First-principles data

When CuCd2Ti6 [Fmmm, no. 69] is calculated with DFT-PBEsol, the enthalpy of formation is -0.07 eV atom⁻¹.
We ran DFT-PBEsol on Ga4PAsSb2 [I-4, no. 82] and found that its enthalpy of formation is -0.22 eV atom⁻¹.
We ran MS0 on WZr2TiN2 [Amm2] (remark: doubtful: it includes the strain energy of another functional's geometry) and found that its enthalpy of formation is -1.00 eV atom⁻¹.
We ran r2SCAN+D3(BJ) on ZnRu2Sc3 [P4/mmm, no. 123] and found that its enthalpy of formation is -0.61 eV atom⁻¹.
When HfScYMgO6 [R3, no. 146] is calculated with vdW-DF2, the enthalpy of formation is -3.75 eV atom⁻¹.
When Ga7N5As2 [R3m, no. 160] is calculated with DFT-PBEsol, the enthalpy of formation is -0.30 eV atom⁻¹.
When MgIn2Se4 [Fd-3m] is calculated with DFT-r2SCAN, the enthalpy of formation is -0.91 eV atom⁻¹.
We ran DFT-PBEsol on GaIn3N2As2 [P3m1, no. 156] and found that its enthalpy of formation is 0.04 eV atom⁻¹.
When CdAuRhY [Pmmm, no. 47] is calculated with r2SCAN+SOC, the enthalpy of formation is -0.58 eV atom⁻¹.
We ran AM05 on Zn2InBaGe [Imm2, no. 44] and found that its enthalpy of formation is -0.34 eV atom⁻¹.
When InCd2Pd9 [P-3m1, no. 164] is calculated with DFT (LDA) (remark: doubtful: it includes the strain energy of another functional's geometry), the enthalpy of formation is -0.32 eV atom⁻¹.
When K3PSe3S [Cm, no. 8] is calculated with DFT-r2SCAN, the enthalpy of formation is -1.03 eV atom⁻¹.